{"compound": "MgSiAsP", "space_group": "Cc", "system": "temperature: 300", "method": "r2SCAN meta-GGA", "lattice thermal conductivity in its best direction at 300 K by the Boltzmann equation in r2SCAN [W/(m K)]": 21.45, "mean lattice thermal conductivity with one isotope of each element at 300 K by the Boltzmann equation in r2SCAN [W/(m K)]": 19.14, "share of the heat-carrying phonons' scattering that is by four-phonon collisions at 300 K by the Boltzmann equation in r2SCAN [%]": 6.3, "free path beyond which half of the heat is carried at 300 K by the Boltzmann equation in r2SCAN [nm]": 229.4, "lattice thermal conductivity along a at 300 K by the Boltzmann equation in r2SCAN [W/(m K)]": 18.39, "lattice thermal conductivity along b at 300 K by the Boltzmann equation in r2SCAN [W/(m K)]": 17.92}